{"formula": "V2Mo7", "sg": "P-3m1", "xc": "r2SCAN+rVV10+SOC", "density of states within about 0.4 eV of the Fermi level [states/eV per atom]": 0.533}
{"formula": "Pd4AuZn5", "sg": "P4/mmm", "case": "neutral Zn-on-Au antisite, 40-atom cell", "xc": "DFT (PBEsol)", "density of states within about 0.4 eV of the Fermi level [states/eV per atom]": 0.257}
{"formula": "TiVO4", "sg": "I41md", "case": "substitutional N on the O site (N_O) (next to 1 Ti and 2 V), 1 in 24", "xc": "DFT (PBEsol)", "density of states within about 0.4 eV of the Fermi level [states/eV per atom]": 0.324, "spin polarisation near the Fermi level [%]": 73.59, "net spin moment of the cell [μB]": 5, "largest spin moment on one atom [μB]": 0.795}
{"formula": "RuCo2CuAl4", "sg": "C2/m", "case": "substitutional Ni on the Co site (NiCo), 1 in 8", "xc": "DFT (PBEsol)", "density of states within about 0.4 eV of the Fermi level [states/eV per atom]": 0.416}
{"formula": "HfTiSe3Te", "sg": "P21/m", "case": "neutral Cu interstitial (Cu_i), 24-atom cell", "xc": "r2SCAN+D3(BJ)", "density of states within about 0.4 eV of the Fermi level [states/eV per atom]": 0.414}
{"formula": "full-Heusler MnCo2Si", "xc": "MS-PBEl", "density of states within about 0.4 eV of the Fermi level [states/eV per atom]": 0.307, "spin polarisation near the Fermi level [%]": 98.08, "largest spin moment on one atom [μB]": 3.054, "expt.": "ordered moment = 3.57 μB (Heusler, for Mn)"}
{"formula": "Cu7In", "sg": "Fm-3m", "case": "substitutional Fe on the Cu site (FeCu) (next to 10 Cu and 2 In), 1 in 28", "xc": "DFT (r2SCAN)", "density of states within about 0.4 eV of the Fermi level [states/eV per atom]": 0.298, "spin polarisation near the Fermi level [%]": -13.52, "largest spin moment on one atom [μB]": 2.941}
{"formula": "MgLaNi2As2", "sg": "C2/m", "case": "Pb substituting for Mg, 1 in 4", "xc": "DFT (r2SCAN)", "density of states within about 0.4 eV of the Fermi level [states/eV per atom]": 0.522}